Calculated properties

HfZr3Ti2N6 (P-3m1), neutral Zr vacancy (site 1 of 2), 48-atom cell, from the pure elements; GGA-PBEsol; formation enthalpy 3.15 eV
Ga₂AlAsSb₂ (Imm2, #44), neutral antisite As on the Sb sublattice (next to 4 Ga), 30-atom cell, μi = μi(pure element); GGA-PBEsol; formation enthalpy -0.34 eV
wurtzite AlP, neutral O interstitial, supercell of 48 atoms, under phosphorus-rich conditions; PW91 (remark: doubtful: it includes the strain energy of another functional's geometry); formation enthalpy -1.57 eV
PtTl₂ (I4/mcm, #140), neutral H interstitial, supercell of 24 atoms, under thallium-rich conditions; r²SCAN; formation enthalpy 0.42 eV